| Compound | Space group | Case | Functional | Average nearest-neighbor distance [Å] | Shortest bond length from Bi to its first coordination sphere [Å] | d_max from Bi to its first coordination shell [Å] |
|---|---|---|---|---|---|---|
| Bi2O2Se | I4/mmm | -2.4% uniaxial strain along [001], other dimensions held | DFT (PBEsol) | 2.491 | 2.306 | 2.306 |